Computed values

* a single Au adatom on Fe(100): transition-state theory on r2SCAN+rVV10 with RPBE's prefactor (remark: this method missed its lab check on barriers) rate per path of hopping in the easiest direction (25 °C) 79 s⁻¹, rate per path of hopping in the easiest direction (100 °C) 9100 s⁻¹, rate per path of hopping in the easiest direction (250 °C) 2.1e+06 s⁻¹, rate per path of hopping in the easiest direction (400 °C) 4.2e+07 s⁻¹